We ran PBEsol on the (101) surface of Lu6Ni2Sn (space group Immm) (no spin) and found that its work function φ is 3.8 eV. We ran r²SCAN on rhombohedral AuGaO$_2$ (space group R-3m, No. 166) and found that its E$_{rel}$ (chalcopyrite) is 349 meV/atom. We ran diffusion Monte Carlo on cohesion (with LDA's fixed nodes) on orthorhombic Ba$_2$SeO$_5$ (space group Fmm2, No. 42) and found that its DMC cohesive energy is 4.56 eV per atom. We ran r2SCAN+U on orthorhombic MgTiVO$_4$ (space group Imma, No. 74) and found that its D$_{calc}$ is 4.07 g cm⁻³ and its energy above the convex hull of competing phases is 90 meV/atom. When cubic Na$_6$MgCl$_8$ (space group Fm-3m, No. 225) is calculated with r²SCAN, the D$_{calc}$ is 2.13 g cm⁻³, the energy above the convex hull of competing phases is -5 meV/atom and the cohesive energy per atom is 3.35 eV per atom. We ran r²SCAN on hexagonal TmMn$_6$Sn$_6$ (space group P6/mmm, No. 191) (remark: 4f moments left out) and found that its net magnetization is 0.0 Bohr magnetons per atom. We ran r²SCAN on δ-AuSn (space group P6$_3$/mmc, No. 194) and found that its bulk modulus K is 86 GPa. We ran r²SCAN on SrNiSi3 (space group I4mm) and found that its heat of formation is -0.4 eV per atom.